First-principles data

When GaInAg2O4 (P2/m) (bands: hse06, direction: fastest, kelvin: 600, field: 100, length: 50) is calculated with ensemble Monte Carlo (on r2SCAN's valleys corrected by HSE06), the electron mobility parallel to the electric field at 600 K (Monte Carlo) is 110 cm²/(V s).